First-principles data

According to r²SCAN, the (010) surface of YNbO4 in P2/c (16.2 Å film) has a surface energy of 1.45 J/m².

According to LDA, the (100) surface of La2Se3 in P21/m (8.2 Å film) (remark: doubtful: it includes the strain energy of another functional's geometry) has a surface energy of 0.62 J/m².

According to PBEsol, the CaScNi₂Al₄ (010) surface in Amm2, no. 38 (8.0 Å slab) has a surface energy of 1.63 J/m².

According to r²SCAN, the Ba₂ThAg₂Se₅ (100) surface in C2/m, no. 12 (12.7 Å slab) has a surface energy of 0.47 J/m².